{"compound": "Co(CO)2 adsorbed on Co(0001)", "method": "r²SCAN+rVV10//rev-vdW-DF2", "remark": "the same calculation in rev-vdW-DF2 missed its lab check", "E_f (vs. Co(s), CH4(g), H2O(g), H2(g)) [eV]": 3.61}
{"compound": "gas-phase reaction SiH2F2 → SiHF + HF", "method": "RPBE//PBE0-D3(BJ)", "remark": "the same calculation in ωB97M-V missed its lab check on main-group barriers", "transition-state enthalpy relative to reactants at 298 K, one step [kJ/mol]": 326.1}
{"compound": "hydroxylated β-Ga2O3(010), with 5.8 terminal OH and 5.8 bridging OH per nm²", "system": "etch step HCl(g) → Cl (on 1 Ga) + H (on 1 OH) (HCl splitting its H-Cl bond, starting over Ga and O), simulation cell of 1.37 nm²", "method": "r²SCAN+rVV10", "remark": "not checked against measurements", "energy change on adsorption of the intact reactant (negative if bound) [eV]": -0.36, "energy change on forming the product from the separated reactants [eV]": -1.20, "energy of the same dissociation (from the separated reactants to its lowest product found, which may be bonded otherwise than in the equation) [eV]": -1.38}
{"compound": "anatase O2Ti", "space_group": "I41/amd", "system": "strontium replacing titanium", "method": "DD-RSH-CAM", "remark": "a further charge may be stable", "most positive stable charge state [e]": 0.00, "q_min (lowest stable charge state) [e]": -2}
{"compound": "single gas-phase pair of neutral H and Ca atoms", "system": "unrestricted formalism, lowest electronic state obtained", "method": "scalar-relativistic Hartree-Fock", "remark": "unlike r2SCAN's", "number of excess majority-spin electrons at a distance of 0.125 Å": 1}
{"compound": "dissociation of adsorbed CH3N(CH2)CH2 into CH3N(CH)CH2* and H* on Al-terminated RuAl(100)", "method": "RPBE//rev-vdW-DF2", "intrinsic activation energy of the surface step, from the adsorbed reactant [eV]": 1.04}
{"compound": "three-coordinated Si defect (2 × Si, 1 × O neighbors) near the interface of Si(001) with HfO2", "system": "0.6 Å into the Si from interface 2, the lower (001) face of Si against HfO2, total charge 0, reaction: Si• + NH3 → Si-NH2 + H", "method": "HSE06 hybrid DFT", "remark": "one path at one site in one model; the bonds that change differ from those named; the released atom ends up bonded, not free; not checked against measurements", "reverse barrier [eV]": 0.54}
{"compound": "single gas-phase pair of neutral Sr and Hf atoms", "system": "lowest electronic state found, head-on collision, vs. center-of-mass energy", "method": "scalar-relativistic PBE0", "remark": "not checked against measurements", "distance of closest approach r0 at E = 300 eV [angstrom]": 0.935, "distance of closest approach r0 at E = 1000 eV [angstrom]": 0.689, "distance of closest approach r0 at E = 3000 eV [angstrom]": 0.510}
{"compound": "homogeneous gas reaction in which IrF6 and SiH2I2 swap ligands to yield IrF5I and SiH2FI", "method": "ωB97X-D3(BJ)", "r(Ir–I) for the bond formed in the first product [angstrom]": 2.56, "first-product Mayer bond order for the newly created Ir–I bond": 0.92, "net atomic charge of Ir in the first product by Hirshfeld partitioning [e]": 0.63, "d(Si–F) of the new bond in the second product [angstrom]": 1.60, "Mayer bond order of the second product's new silicon–fluorine bond": 1.11, "Hirshfeld charge of the silicon atom in the second product [e]": 0.39}
{"compound": "wurtzite Al0.75Sc0.25N with Lu on 8.33% of the cation sites", "system": "stress-free, one quasi-random Al32Sc12Lu4N48 cell", "method": "r²SCAN+rVV10", "effective coordination number of Al": 4.0, "average bond distance of Al to its bonded neighbors [angstrom]": 1.908, "effective coordination number of Lu": 4.0, "average bond distance of Lu to its bonded neighbors [angstrom]": 2.150, "effective coordination number of Sc": 4.0, "average bond distance of Sc to its bonded neighbors [angstrom]": 2.083}
{"compound": "gas-phase dissociative ionization e⁻ + MnMe → Mn + CH3⁺ + 2 e⁻", "method": "ωB97M-V//ωB97X-D3(BJ)", "remark": "not checked against measurements; a ground state's spin is unsure", "0 K thermochemical threshold energy [eV]": 10.92}
{"compound": "β-Si3N4(0001) (6.0 NH2/nm², 6.0 NH/nm²)", "system": "Hf atom (in C6H19HfN4; bonded to 3 N, and to 2 N of the surface) of the adsorbed product of the step N-Hf(NEtMe)3* + N2H4 → N-Hf(NEtMe)2(NHNH2)* + HNEtMe (earlier: Hf(NEtMe)4 binds at N-H and loses NEtMe as HNEtMe), θ = 0.67 nm⁻²", "method": "HSE06 ΔSCF on r²SCAN+rVV10 geometries", "remark": "not checked against measurements; the product may have lower forms; less sure for a transition metal in a compound", "Hf 4f7/2 BE shift (ref. Hf bound to 4 N in gaseous TEMAH) [eV]": -0.98}
{"compound": "unpassivated Ru(0001) surface", "system": "reaction aniline → NHPh* + H* (dissociative adsorption), A = 1.01 nm² per surface cell", "method": "RPBE//r²SCAN+rVV10", "remark": "not checked against measurements", "energy of adsorption before reaction, with negative values for bound states [eV]": -0.88, "E(product) − E(separated reactants) [eV]": -0.58, "reaction energy at the most stable site found, from separated reactants to product [eV]": -0.89}
{"compound": "monoclinic HfO2(001) after amination, with bridge-bonded NH2 at 3.8 nm⁻² and bridge-bonded OH at 3.8 nm⁻²", "system": "surface Hf atom (bonded to 5 O and N, and to Cl of the adsorbate; 1.2 Å below the adsorbate-free surface's top heavy atom) beside reacted SiMe3Cl (split into C3H9Si (on N) and Cl (on Hf)), θ = 0.95 nm⁻²", "method": "HSE06 ΔSCF on r²SCAN+rVV10 geometries", "remark": "its lab check passed, but had no case like this; the surface is metastable, as it has a lower form; other products may be lower; less sure for a transition metal in a compound", "ΔEB(Hf 4f7/2) relative to the substrate line [eV]": -0.25}
{"compound": "O at an interstitial site in amorphous In-Ga oxide (In:Ga = 1:2 at. ratio)", "system": "where the defect of charge 0 is a peroxide species, first O coordinated to Ga at 1.95 Å and In at 2.25 Å, second to Ga at 1.97 Å and In at 2.30 Å, EF at the bottom of the conduction band, with respect to 1/2 O2", "method": "r2SCAN meta-GGA", "remark": "a learned potential made the glass; not checked against measurements, and a related check on crystals missed; one site in one model", "formation energy at charge 0 [eV]": 0.84}
{"compound": "OsF4⁻ + F dissociation channel of electron attachment to an isolated OsF5 molecule", "method": "ωB97M-V//ωB97X-D3(BJ)", "remark": "not checked against measurements", "0 K thermochemical threshold energy [eV]": -0.98}
{"compound": "InGaZnO4 in the amorphous phase", "system": "In atom (with a share of the trapped electrons; neighbours O at 2.18, 2.27, 2.35 and 2.41 Å; nearest metal Zn at 2.74 Å; 1.62 Å from the defect) at an O vacancy (charge 0; the missing O was bonded to 1 In and 3 Zn; nearest metals In at 1.6 Å, Zn at 1.8 Å, Zn at 2.2 Å, Zn at 2.6 Å and In at 3.2 Å)", "method": "r2SCAN meta-GGA", "remark": "such values missed their lab check, which had only other elements; a learned potential made the glass", "¹¹⁵In NQCC (C_Q) [MHz]": -107, "asymmetry parameter η of the electric field gradient tensor": 0.74}
{"compound": "heavily Si-doped GaN (P6₃mc) at a doping level of 9.2×10²⁰ cm⁻³ (2.08% of Ga replaced)", "system": "neutral dopants on a regular lattice, r2SCAN cell of the dopant-free crystal", "method": "r2SCAN meta-GGA", "remark": "not checked against measurements", "mean linear strain ε_lin if the fixed-cell constraint were released [%]": 0.000, "c-axis lattice strain upon cell relaxation [%]": 0.075, "in-plane lattice strain (⊥ c) on relaxing the cell [%]": -0.038, "ratio of linear lattice strain to dopant concentration, ε/N [Å³]": 0.00, "calculated lattice-strain contribution to the doping-induced band gap change [eV]": -0.004}
{"compound": "C", "space_group": "Fd-3m", "system": "interstitial C next to interstitial C, charge -1, spin 1/2, about C1 symmetry, nucleus: C with 3 C at 1.28 to 1.38 Å, part of the defect, 2.4 Å from the atom with the most spin", "method": "r²SCAN on HSE06 geometries", "remark": "in a test radical the isotropic part was over 25% off the all-electron value", "isotropic ¹³C hyperfine coupling constant [MHz]": 8.16, "axial component b of the carbon-13 hyperfine tensor (A∥ = a + 2b) [MHz]": 5.79}
{"compound": "ZrNi2", "space_group": "Fd-3m", "system": "r2SCAN structure", "method": "r2SCAN meta-GGA", "remark": "the lattice has imaginary phonons at 295 K in one or more functionals", "ballistic conductance per unit area across the (001) plane [×10¹⁵ S/m²]": 0.670, "ballistic conductance per unit area across the (110) plane [×10¹⁵ S/m²]": 0.704, "ballistic conductance per unit area across the (111) plane [×10¹⁵ S/m²]": 0.716}
{"compound": "amorphous SiO2 with 4.1 OH per nm², carrying the product of O-H* + Mo(C6H6)2 → O-Mo(C6H6)(C6H6·H)*", "system": "reaction Mo(C6H6)(C6H6·H)* + H2 → MoH(C6H6)* + C6H6·H2, A = 1.45 nm² per cell", "method": "rev-vdW-DF2//r²SCAN+rVV10", "remark": "not checked against measurements; one patch of a glass that a learned potential made; the precursor's own reaction is doubtful; the slab has a lower form", "reaction energy to the adsorbed products, relative to the separated reactants [eV]": 0.33, "E(separated products) − E(separated reactants) [eV]": 1.70, "desorption energy of the gaseous by-product [eV]": 1.37}
{"compound": "vacancy of oxygen at the 180-degree domain wall on (100) in polar orthorhombic (Pca21) ZrO2", "system": "no sign change of the tetragonal X2⁻ mode, polar layers in register, net charge +2, defect at fractional position (0.25, 0.75, 0.25) of the nonpolar parent, O site with CN = 3, wall area 51 Å² per defect, wall migration by the shift-inside path (O stays in its cation tetrahedron)", "method": "HSE06 on r²SCAN+rVV10 geometries", "remark": "not checked against measurements; depends on the cell's width", "domain-wall motion barrier without the defect, for the same wall area [eV]": 0.210}
{"compound": "amorphous Ga-Zn oxide (Ga:Zn = 1:2)", "system": "H atom (neighbours Ga at 1.55 Å (which has 3 O); nearest O at 2.74 and 2.85 Å) at an O vacancy holding one H (charge 0; as H on metal; the missing O was bonded to 2 Ga and 2 Zn; nearest metals Ga at 1.8 Å, Zn at 2.6 Å, Zn at 2.8 Å, Zn at 3.3 Å and Ga at 3.4 Å)", "method": "HSE06 on r²SCAN geometries", "remark": "a learned potential made the glass; this form is never the stable one in HSE06", "spin-up minus spin-down s-electron count in the atomic PAW sphere [electrons]": 0.001}
{"compound": "Rh(fcc)/Mo(bcc, 2 ML)/Rh(fcc) stack in the (111)/(110)/(111) orientation", "system": "stack listed bottom to top, 6:5:6 surface unit cells, maximum strain 3%, twist between close-packed rows of successive crystals 19° then 19°, leads twinned", "method": "PBEsol + Landauer transport", "remark": "the same calculation in r2SCAN missed its lab check on sharp joins of pure metals; an idealized interface", "area-specific resistance [fΩ m²]": 1.04, "average reflection probability R [%]": 69.8, "areal Landauer conductance [×10¹⁵ S/m²]": 0.6713}
{"compound": "SbO2⁺ + Cl + 2e⁻ channel in electron ionization of gaseous SbO2Cl", "method": "PBE0-D3(BJ)//ωB97X-D3(BJ)", "remark": "not checked against measurements; a ground state's spin is unsure", "0 K thermochemical threshold energy [eV]": 12.47}
{"compound": "Hf0.5Zr0.5O2 (polar orthorhombic Pca2₁) doped with Al on 6.25% of the cation sublattice and charge-balanced by vacancies on 1.56% of O sites", "system": "(001) thin film, in-plane biaxial strain -1%, one Hf15Zr15Al2O63 quasirandom supercell, homogeneous ferroelectric switching with the path passing through the tetragonal polymorph", "method": "r²SCAN+rVV10", "remark": "the tetragonal structure is distorted", "volume per cation at the transition state [Å³]": 32.84, "calculated VBM–CBM gap (at the transition state) [eV]": 4.11}
{"compound": "ferroelectric LiNbO3", "space_group": "R3c", "system": "zirconium replacing niobium", "method": "DD-RSH-CAM", "remark": "less sure for a partly filled d or f shell; this method missed its lab check", "(3+/−) level relative to the valence band maximum [eV]": 2.00, "(3+/−) level's depth below the conduction band minimum [eV]": 4.30}
{"compound": "bare Cu(111) slab", "system": "reaction Ta(NMe2)5 → Ta(NMe2)4* + NMe2* (Ta(NMe2)5 = pentakis(dimethylamido)tantalum) at a full inhibitor layer of acetylacetone (enol) (bound by Hacac → C5H7O2* + ½ H2; 2.7 per nm²), A = 1.48 nm² per cell", "method": "r²SCAN+rVV10", "remark": "not checked against measurements; an unconfirmed saddle; the inhibitors move aside, over an unknown barrier", "transition-state energy relative to the separated reactants [eV]": 1.69, "ΔE‡ (from the adsorbed state) [eV]": 2.37, "shift of the transition-state energy by the inhibitor, inhibited less uninhibited surface, each at its best site [eV]": 1.79}
{"compound": "CsCl-type AlOs", "method": "RPBE + Boltzmann transport", "remark": "the same calculation in r2SCAN missed its lab check", "phonon-limited electrical resistivity at 295 K [uOhm cm]": 6.98, "phonon-limited electrical resistivity at 373 K [uOhm cm]": 8.98, "phonon-limited electrical resistivity at 673 K [uOhm cm]": 16.5}
{"compound": "an isolated pair of neutral Te and Cs atoms", "system": "lowest electronic state found, relative to the separate atoms", "method": "scalar-relativistic MP2", "remark": "not checked against measurements", "interaction energy at a separation of 2.4 Å [eV]": 0.756, "interaction energy at a separation of 2.6 Å [eV]": -0.809, "interaction energy at a separation of 2.8 Å [eV]": -1.604}
{"compound": "dissociation step *COOH → *CO + *OH on the (110) facet of IrAl terminated by both Al and Ir", "method": "RPBE//rev-vdW-DF2", "intrinsic activation energy of the surface step, from the adsorbed reactant [eV]": 0.83}
{"compound": "reaction iPr-amd* → CH3CH(CH3)NC(CH2)NCH(CH3)CH3* + H* on Si-terminated NiSi2(111)", "system": "iPr-amd: N,N'-diisopropylacetamidinate", "method": "rev-vdW-DF2", "remark": "not checked against measurements", "reaction energy relative to isolated adsorbed species, without coadsorbate interactions [eV]": 0.04}